According to r2SCAN+rVV10, the (110) surface of Rh4Ni (I4/m) (12.5 Å film) has an electron work function of 4.80 eV. At the r2SCAN+SOC level, TlCdAsBr6 (P312, #149) (remark: doubtful: it includes the strain energy of another functional's geometry) shows an enthalpy of formation of -0.86 eV/atom. At the DFT-r2SCAN level, Hf2SiGeO8 (I-4m2, #119) shows a harmonic mean of the directional hole effective masses of 2.619 m0, a G_VRH of 106.6 GPa, an isotropic Young's modulus in the Voigt–Reuss–Hill (VRH) scheme of 277.6 GPa, an elastic constant C11 of 427.5 GPa, an elastic constant C12 of 84.08 GPa and an elastic constant C13 of 154.1 GPa. According to DFT-PBEsol, a neutral Nb vacancy in Ta3NbC2N2 (P3m1) (32-atom cell) has an average DOS within approximately ±0.4 eV of the Fermi level of 0.497 states/eV per atom. At the DFT-r2SCAN level, V_Al^0 (next to 1 As and 3 P) in GaAl3P3As (Cm, #8) (32-atom cell) shows an average displacement of first-nearest-neighbor atoms away from the defect site of -0.093 Å and a displacement d_max of the most displaced host atom of 0.220 Å. At the DFT-r2SCAN level, the (11-20) face of Ir2RhCo3 (P3m1, #156) (5.3 Å film) shows a total magnetic moment per atom of 1.22 μB per atom. At the DFT-r2SCAN level, the (100) surface of Zr2Sb (I4/mmm) (8.2 Å film) shows an electron work function of 3.70 eV. According to DFT-r2SCAN, Ge_Si^0 (next to 6 Ni and 3 Pt) in Pt3Ni5GeSi3 (Pm, #6) (24-atom cell, from the pure elements) has a formation energy E_f of 0.79 eV.